Hg2Mo2O7 (space group P-1, No. 2) by DFT-r2SCAN -> shear modulus of elasticity 18 GPa, modulus of elasticity 46 GPa
PoO2 (space group Pa-3) by r2SCAN, harmonic -> lowest zone-centre optical mode frequency calculated with r2SCAN (negative if imaginary) -133 cm-1, r2SCAN frequency of the highest-lying Γ phonon before the LO-TO correction 546 cm-1, softest cell-doubling zone-boundary phonon in r2SCAN (imaginary frequencies given as negative) -117 cm-1, largest-magnitude imaginary frequency in the r2SCAN phonon spectrum (shown as negative, 0 if none) -133 cm-1, highest frequency in the r²SCAN phonon dispersion 559 cm-1